{"formula": "decomposition of chemisorbed or physisorbed AlFI₃ to surface-bound AlFI₂ and I on Al/Rh-terminated RhAl(110)", "xc": "harmonic transition-state theory on rev-vdW-DF2", "remark": "this method missed its lab check on barriers; a bond is so stretched that an adsorbate may be little more than its pieces; the barrier may be too low, as DFT didn't follow the whole path", "log10 of the backward rate constant in s⁻¹ (300 °C, per site at unit coverages)": 6.0}
{"formula": "dissociation of adsorbed MoN(CO)₂ into adsorbed Mo(CO)₂ and N on Mo/N-terminated β-Mo₂N(001)", "xc": "harmonic transition-state theory on RPBE//rev-vdW-DF2", "remark": "the surface itself rearranges; the barrier may be far too high, as the path may not begin at the reactant's lowest pose", "log10 of the backward rate constant in s⁻¹ (300 °C, per site at unit coverages)": -0.1}
{"formula": "H₂(a) → 2 H(a) over Mo(110) predosed with H to 8.0 atoms/nm²", "case": "slab cell with a surface area of 1.12 nm²", "xc": "harmonic transition-state theory on r2SCAN+rVV10//rev-vdW-DF2", "remark": "the same calculation in rev-vdW-DF2 missed its lab check on clean surfaces' barriers", "log10 of the backward rate constant in s⁻¹ (300 °C, per site at unit coverages)": 4.2, "log10 of the reaction probability per collision from the gas (300 °C, if the layer doesn't block it)": 0.0}
{"formula": "bond scission of adsorbed SiH₂Br that gives SiHBr* and H* on tungsten (110)", "xc": "harmonic transition-state theory on rev-vdW-DF2", "remark": "this method missed its lab check on barriers", "log10 of the backward rate constant in s⁻¹ (300 °C, per site at unit coverages)": 8.9}